DFT results

Within PBEsol, ordered FeTe0.25S1.75 [R3] (remark: doubtful: it includes the strain energy of another functional's geometry) is found to have an energy of mixing from FeTe2 and FeS2 in the Pa-3 structure of 93.46 meV/atom.